- Li4Zn27TeO32 (space group P-4): r2SCAN shear modulus of elasticity 36 GPa, elastic modulus 99 GPa
- Al2As2Ba (space group P21/c, #14): LDA bulk elastic modulus 45 GPa
- Cu4Hf3O8 (space group R-3m, #166): r2SCAN volume 14 Å³/atom
- ordered Ge0.125Si0.875 (space group Pbam, #55): r2SCAN+rVV10 E_f 0.0 eV per atom
- DyKSe2 (space group R-3m, #166): HSE06 (remark: 4f levels left out) computed band gap E_g 2.7 eV
- Ti4WO11 (space group P21/m), (100) surface: r2SCAN+rVV10 semilocal ionisation potential IP = E_vac − E_V 9.11 eV, E_vac − E_CBM (semilocal DFT) 7.27 eV
- Ga32BiAs8P23 (space group P-42m), (110) surface: r2SCAN surface formation energy 0.8 J/m2
- Al4Pd3 (space group R-3m, #166): r2SCAN ρ 6.61 g/cm³, formation energy ΔE_cp relative to the most competing phases 33 meV per atom, atomisation energy per atom 4.62 eV per atom, Fermi-level density of states 0.35 per eV per atom
- B3Ba5KO9Te (space group I4/mcm, #140), interstitial H: the study of a defect (r2SCAN, against HSE06's band edges) defect formation energy at mid-gap under the most favorable growth conditions 0.65 eV
- aluminium sulphide (space group R-3c, #167): derived from a search for surface states (r2SCAN) surface band gap as a percentage of the bulk gap at the semi-local level 79 %
- cobalt iodate (space group P3, #143): r2SCAN+U volume 14 Å³/atom
- LuN2Zr (space group Pmma, #51): PBEsol volume 12 Å³/atom